compound	symmetry	system	theory	remark	heat of formation [eV per atom]	experimental value
HfCrN2	No. 164	-	PET-OMat-S (machine-learned potential)	-	-0.93	-
TiWCo4Al2	No. 123	1 + 1 superlattice	PET-OMat-S (machine-learned potential)	-	-0.33	-
gallium selenide (GaSe)	-	2D slab	vdW-DF-cx	-	-0.54	-
InGaPAs	No. 25	-	revPBE+D3(BJ)	doubtful: it includes the strain energy of another functional's geometry	-0.19	-
In2Ga2P2SbAs	No. 25	1 + 1 superlattice	MACE-MPA-0 (machine-learned potential)	-	-0.23	-
cadmium selenate (CdSeO4)	No. 63	-	rSCAN	doubtful: it includes the strain energy of another functional's geometry	-0.96	CdSeO4 (phase not stated): formation enthalpy = -633 kJ/mol (single crystal, 298 K)
WSSe	-	2D slab	PET-OMat-S+D3(BJ) (machine-learned potential)	-	-0.65	-
AgIn	C2/m	-	PET-OMat-S (machine-learned potential)	-	-0.01	-